Calculated properties

- CrB-type HfAl (Cmcm, No. 63): r2SCAN meta-GGA volume 18.8 Å³/atom